Calculated properties

r2SCAN+SOC predicts that the (101) surface of tetragonal Mg4Pt5Cu (P4/mmm) (thickness t = 11.6 Å) (remark: doubtful: it includes the strain energy of another functional's geometry) has a surface energy γ of 1.92 J/m^2.
r2SCAN meta-GGA predicts that the (001) surface of ZrTi2V2N5 (I4/mmm) (10.6 Å film) has a surface energy γ of 1.31 J/m^2.
DFT (PBEsol) predicts that the (010) surface of orthorhombic ZnGaSnSb3 (Imm2) (thickness t = 8.9 Å) has a surface energy γ of 0.53 J/m^2.
HSE06 hybrid DFT predicts that the (11-20) surface of trigonal BaMoSbO6 (P312) (thickness t = 10.8 Å) (remark: doubtful: it includes the strain energy of another functional's geometry) has a surface energy γ of 0.38 J/m^2.
BLYP predicts that the (110) surface of V2Mo13 (P-1) (8.3 Å film) (remark: doubtful: it includes the strain energy of another functional's geometry) has a surface energy γ of 2.60 J/m^2.
MACE-MPA-0 (machine-learned potential) gives the (110) surface of cubic PtCu2Al (F-43m) (thickness t = 6.3 Å) a surface energy γ of 1.27 J/m^2.
r2SCAN meta-GGA predicts that the (100) surface of orthorhombic Sc2Co2Zn (Immm) (thickness t = 7.9 Å) has a surface energy γ of 1.78 J/m^2.
r2SCAN meta-GGA gives the (100) surface of Sr2MnO3F (P4/nmm) (9.5 Å film) (remark: not the ground state) a surface energy γ of 0.92 J/m^2.
HSE06 hybrid DFT predicts that the (100) surface of triclinic Rb2AgPS4 (P-1) (thickness t = 11.5 Å) has a surface energy γ of 0.22 J/m^2.
DFT (PBEsol) gives the (010) surface of orthorhombic CsAu2P (Cmcm) (thickness t = 14.4 Å) a surface energy γ of 0.16 J/m^2.
MACE-MPA-0 (machine-learned potential) predicts that the (11-20) surface of rhombohedral BaRhPd2Ga4 (R-3m) (thickness t = 8.5 Å) has a surface energy γ of 0.75 J/m^2.
DFT-LDA predicts that the (10-10) surface of trigonal Y3AsS2 (P-3m1) (thickness t = 13.6 Å) (remark: doubtful: it includes the strain energy of another functional's geometry) has a surface energy γ of 1.44 J/m^2.
r2SCAN meta-GGA predicts that the (001) surface of MnP-type nickel germanide (thickness t = 11.5 Å) has a surface energy γ of 1.58 J/m^2.
optB88-vdW gives the (101) surface of tetragonal lithium oxide (P42/mnm) (thickness t = 10.0 Å) a surface energy γ of 1.02 J/m^2.
SevenNet-0 (machine-learned potential) gives the (100) surface of orthorhombic Ti3PdAl2 (Cmmm) (thickness t = 5.7 Å) a surface energy γ of 1.68 J/m^2.
r2SCAN meta-GGA predicts that the (100) surface of HfVGe (P4/nmm) (3.7 Å film) has a surface energy γ of 2.48 J/m^2.
HISS gives the (100) surface of orthorhombic indium tantalate (Cmmm) (thickness t = 13.5 Å) (remark: doubtful: it includes the strain energy of another functional's geometry) a surface energy γ of 2.31 J/m^2.
DFT (PBEsol) predicts that the (11-20) surface of trigonal Cu2AsCl (P3m1) (thickness t = 10.0 Å) has a surface energy γ of 0.09 J/m^2.
DFT-LDA gives the (110) surface of TiPdCuIn (F-43m) (11.1 Å film) (remark: doubtful: it includes the strain energy of another functional's geometry) a surface energy γ of 1.78 J/m^2.
DFT (PBEsol) predicts that the (100) surface of tetragonal Ti2Te (I4/mmm) (thickness t = 8.7 Å) has a surface energy γ of 1.55 J/m^2.
MACE-MPA-0 (machine-learned potential) predicts that the (11-20) surface of trigonal Pt2Pd7 (P-31m) (thickness t = 4.8 Å) has a surface energy γ of 1.59 J/m^2.
optB88-vdW gives the (10-10) surface of BaCa3Pd (P63/mmc) (21.1 Å film) (remark: doubtful: it includes the strain energy of another functional's geometry) a surface energy γ of 0.43 J/m^2.
r2SCAN+SOC predicts that the (101) surface of tetragonal La2Sb (P4/nmm) (thickness t = 16.4 Å) (remark: doubtful: it includes the strain energy of another functional's geometry) has a surface energy γ of 0.98 J/m^2.
HSE06 hybrid DFT gives the (11-20) surface of HfAuIn (P-6m2) (4.7 Å film) (remark: doubtful: it includes the strain energy of another functional's geometry) a surface energy γ of 1.16 J/m^2.
r2SCAN+rVV10 gives the (11-20) surface of MoCo3Si5 (P3m1) (3.8 Å film) a surface energy γ of 2.38 J/m^2.
HSE03 predicts that the (010) surface of LaRu2B2 (Fddd) (9.1 Å film) (remark: doubtful: it includes the strain energy of another functional's geometry) has a surface energy γ of 2.05 J/m^2.
r2SCAN meta-GGA gives the (100) surface of Pd8Au (I4/mmm) (16.5 Å film) a surface energy γ of 1.76 J/m^2.
r2SCAN meta-GGA predicts that the (11-20) surface of CaPtP (P63/mmc) (4.0 Å film) has a surface energy γ of 1.18 J/m^2.
HSE06 hybrid DFT predicts that the (110) surface of cubic La2RuPd (Fm-3m) (thickness t = 10.1 Å) (remark: doubtful: it includes the strain energy of another functional's geometry) has a surface energy γ of 0.76 J/m^2.
r2SCAN+D3(BJ)-ATM predicts that the (001) surface of orthorhombic Nb6Mo5Ru (Immm) (thickness t = 20.3 Å) has a surface energy γ of 3.14 J/m^2.
DFT-LDA gives the (0001) surface of rhombohedral VMo6 (R-3m) (thickness t = 18.8 Å) (remark: doubtful: it includes the strain energy of another functional's geometry) a surface energy γ of 3.54 J/m^2.
HSE06 hybrid DFT gives the (010) surface of monoclinic InAl2Sb3 (Cc) (thickness t = 20.0 Å) a surface energy γ of 0.53 J/m^2.